Calculated properties

1. Pt5S2Se8 (space group C2/m), sheet, 2 layers: PBE+D3(BJ) valence band maximum below the vacuum level 4.9 eV
2. tin(IV) selenide (SnSe₂), 2D sheet: DFT (PBE) valence band maximum below the vacuum level 5.9 eV